Calculated properties

- Pt_Mo in free-standing monolayer 2H-MoSe2: HSE06 (remark: a hybrid suits the metal reservoir poorly; not checked against measurements) formation energy of the neutral defect referenced to fcc Pt and bcc Mo 3.88 eV
- amorphous In-Ga-Zn oxide (In:Ga:Zn = 2:1:1), In atom (bonded to 5 O; 3.72 Å from the defect) at an O vacancy (charge 0; the missing O was bonded to 2 In and 1 Ga; nearest metals Ga at 1.6 Å, In at 1.9 Å, In at 2.6 Å, Zn at 2.7 Å and Zn at 2.9 Å): r2SCAN (remark: such values missed their lab check, which had only other elements; a learned potential made the glass) ¹¹⁵In C_Q -265 MHz, η (EFG) 0.39
- monoclinic HfO2, hafnium-site rhodium, net spin 2 μB at charge +1 and 1 μB at charge 0: HISS (remark: the spin is unsure) configuration coordinate displacement ΔQ for the +1/0 transition 2.84 amu^½ Å, largest atomic displacement between the +1 and 0 charge states 0.20 Å
- Ir in #225, substitutional yttrium impurity: r2SCAN + defect scattering theory (remark: spin-orbit coupling would change it) Δρ_0/c in the dilute limit 3.73 μΩ cm per at.%
- Cl loss from MoOCl4* to give MoOCl3* and Cl* on the Si-terminated (112) facet of tetragonal-phase MoSi2 already carrying 12.1 O adatoms per nm², 1.24 nm² cell: rev-vdW-DF2 (remark: this method puts whole depositions too far uphill; the surface itself rearranges; an adsorbed state may be short-lived; it may split as it lands; the layer has a lower arrangement that the search missed; may include a further rebuilding of the surface; the products may have a lower form, or attract) reaction energy E_rxn, non-interacting separate adsorbates 0.46 eV
- Cu in #225, under a constant hydrostatic pressure of 8 GPa, in tension along [111], other stresses relaxed, stress and strain counted from the hydrostatic state: r2SCAN lowest normal-mode frequency of a small supercell at tensile strain ε = 7.5% (centre-of-mass translations omitted, negative for an unstable mode) 2.80 THz, lowest normal-mode frequency of a small supercell at tensile strain ε = 10% (centre-of-mass translations omitted, negative for an unstable mode) 2.27 THz
- CH adsorbed on Ru(0001) precovered with 7.9 F per nm², 1.02 nm² cell: rev-vdW-DF2 net Bader charge of the adsorbate -0.36 e, change in work function due to adsorption -0.18 eV, upper end of the adsorbate's harmonic vibrational spectrum 2955 cm-1
- interstitial N2 molecule in amorphous In-Ga-Zn oxide (In:Ga:Zn = 2:1:2), at a site beside a void where it rests at charge 0 as an N2 molecule, with N bonded to Zn at 2.34 Å, and N bonded to no metal, Fermi level at the conduction band minimum, against N2 gas: HISS (remark: a learned potential made the glass; not checked against measurements; without dispersion; one site in one model) charged-state formation energy (q = 0) 1.51 eV
- polar o-ZrO2 with 6.25% of the cations replaced by Ga and 1.56% of the O sites left vacant as compensation, (001) film at 0% biaxial strain, one quasi-random Zr30Ga2O63 cell, single domain, axis 1 the long one and 3 along the polarization as counted from fluorite: PBEsol (remark: not checked against measurements) elastic constant C11 315 GPa, elastic constant C22 366 GPa, elastic constant C33 373 GPa, elastic constant C23 128 GPa, elastic constant C13 102 GPa, elastic constant C12 128 GPa
- the gas-phase reaction Ir(MeCp)(cod) + NH3 → Ir(NH2)(cod) + MeCpH, cod: 1,5-cyclooctadiene: ωB97M-V//PBE0-D3(BJ) (remark: not checked against measurements; a species has a lower, rearranged form) ΔH_298K for the reaction 234.8 kJ mol⁻¹, free energy change ΔG for the reaction at 298 K, 1 bar 219 kJ mol⁻¹, free energy change ΔG for the reaction at 500 K, 1 bar 208 kJ mol⁻¹, free energy change ΔG for the reaction at 700 K, 1 bar 197 kJ mol⁻¹
- the aqueous cleavage of the Si-Ge bond of Si(OSiH3)2(GeH3)-GeH3 (a cluster model of SiGe under its native oxide) by F⁻, 3 further explicit waters, etchant at 1 mol/L, associative path: ωB97M-V/SMD//B3LYP-D4 (remark: this method missed its lab check; rough, as its top isn't a saddle; ωB97M-V's barriers for Ge and SiGe are far above those from measured etch rates) ΔG‡ at 25 °C (maximum rise in G from the reactants or any prior minimum) 42.6 kJ mol⁻¹, log10 of the Eyring rate constant per bond (s⁻¹) at 25 °C and 1 M etchant 5.3
- GaAs in #216, ordered substitutional alloy with B occupying 1/8 of the Ga sites, neutral Ga7BAs8 cell of symmetry F-43m, in shear on (111) along [11-2], other stresses relaxed: r2SCAN (remark: on a coarse k-mesh that may miss the band edges) energy gap E_g at the strain where the r2SCAN stress is largest (top of the filled states to bottom of the empty states, vanishing if the solute adds free electrons or holes) 0.00 eV